First-principles data

HSE06 hybrid DFT run on HfZrTa2Se8 in Cm, Sb substituting for Se (site 6 of 8), 1 in 16 finished: density of states within about 0.4 eV of the Fermi energy = 0.294 states/eV per atom
r2SCAN meta-GGA run on Ni3Sn-type Ti₃In, substitutional As impurity at the In site, 16.7% As-doped finished: density of states within about 0.4 eV of the Fermi energy = 1.041 states/eV per atom
GGA-PBEsol run on Ba₃SrAu₄ in Im3̄m finished: density of states within about 0.4 eV of the Fermi energy = 0.707 states/eV per atom
r2SCAN meta-GGA run on TaRuSi in Pnma finished: density of states within about 0.4 eV of the Fermi energy = 0.562 states/eV per atom
r2SCAN meta-GGA run on In3Ga3N4As2 in P3m1 finished: density of states within about 0.4 eV of the Fermi energy = 0.121 states/eV per atom
BEEF-vdW run on RuNi₂Al₃ in P3̄m1, substitutional Ge impurity at the Al site (next to 6 Ni and 2 Ru), 1-in-18 replacement finished: density of states within about 0.4 eV of the Fermi energy = 0.538 states/eV per atom
HISS run on YPd₈Ga₄ in C2/m finished: density of states within about 0.4 eV of the Fermi energy = 0.309 states/eV per atom
rVV10 run on TiMo3S2Se6 in P3m1, Ta substituting for Mo (site 2 of 3), 1 in 12 finished: density of states within about 0.4 eV of the Fermi energy = 0.267 states/eV per atom